DFT results

We ran LDA on TiVO4 in P2_1/c ((001)-plane biaxial strain: +0.5%) (remark: doubtful) and found that its near-Fermi-level density of states (DOS, window half-width ≈ 0.4 eV) is 0.459 states/eV per atom and its degree of spin polarisation around E_F is 58.49 %.